DFT results

With r²SCAN, we obtain for Pd$_2$RhTe$_4$ (space group C2/m) a states at the Fermi level of 0.49 per eV per atom. Calculations on Ag$_5$Si$_2$S$_7$ (space group Cc) with r²SCAN yield a states at the Fermi level of 0.71 per eV per atom. With r²SCAN, we obtain for Hf$_4$InSnC$_2$ (space group P$\bar{6}$m2) a states at the Fermi level of 0.31 per eV per atom. Calculations on CrFeGe$_2$ (space group P2$_1$) with r²SCAN yield a states at the Fermi level of 0.27 per eV per atom. Calculations on MgNi$_4$Al$_8$ (space group I4/mmm) with r²SCAN yield a states at the Fermi level of 0.33 per eV per atom. With r²SCAN, we obtain for ThCr2Si2-type LaIr$_2$Si$_2$ a states at the Fermi level of 0.31 per eV per atom. Calculations on VNiPt (space group Pmmm) with r²SCAN yield a states at the Fermi level of 0.75 per eV per atom. Calculations on Ta3NbGe2C2 (space group P3m1) with r²SCAN yield a states at the Fermi level of 0.30 per eV per atom. Calculations on Y$_3$Ni$_7$As$_4$ (space group C2/m) with r²SCAN yield a states at the Fermi level of 0.61 per eV per atom. Calculations on CuMg$_4$O$_5$ (space group I4/mmm) with r2SCAN+U yield a states at the Fermi level of 0.059 per eV per atom. With r²SCAN, we obtain for CrFePt2 (space group I-4m2) a states at the Fermi level of 0.66 per eV per atom. With r²SCAN, we obtain for Rb$_3$Cu$_8$S$_6$ (space group C2/m) a states at the Fermi level of 0.34 per eV per atom.